First-principles data

- surface-bound CO on the (100) facet of rhodium, 1.16 nm² of surface per periodic cell: RPBE//rev-vdW-DF2 (remark: a forced packing, past saturation) average chemisorption or physisorption energy per adsorbate at 15.5 per nm², negative if bound -0.72 eV